First-principles data

Crystal  Symmetry  System  expt.  Method  Remark  Static dielectric constant κ
O6 Si2 Sn1  C2/c, #15  biaxially strained by +0.5% in the (100) plane  -  DFT (PBEsol)  -  7.1
In2GaAlP4  R3m  at 3 GPa  -  DFT (PBEsol)  doubtful  12.5
Hf2 O8 Si1 Ti1  I-4m2, #119  sheared by +2.4% between the [110] and [001] axes  -  DFT (PBEsol)  -  16.6
dolomite CaMgC2O6  -  under biaxial strain of -3.6% in the (0001) plane, other dimensions fixed  unstrained CaMgC2O6 (dolomite, R-3): static permittivity 6.8 (at GHz frequency)  DFT (PBEsol)  -  8.2
Ge1 Mg1 N1 P1  P3m1, #156  [11-20] axis strained uniaxially by +1%  -  DFT (PBEsol)  -  11.3
O6 Pt1 S1 Sr2  C2/m, #12  -  -  DFT (PBEsol)  -  9.9
Zn2Cd2SeTe3  C2  -  -  DFT (PBEsol)  doubtful  12.0
Ga1 Mg1 N4 Sc1 Sn1  Pm, #6  under biaxial strain of +3.6% in the (100) plane, other dimensions fixed  -  DFT (PBEsol)  doubtful  13.5